Calculated properties

HfSSe (P3m1) (+1.5% uniaxial strain along [1-100]) was studied in PBE+D3(BJ), where its mean transverse strain ε_trans equals -0.260 %.

Within DFT-PBE, Pt₃Cd₃Ga₂ (Pmm2) (+1.6% uniaxial strain along [001]) is found to have a mean transverse strain ε_trans of -0.509 %.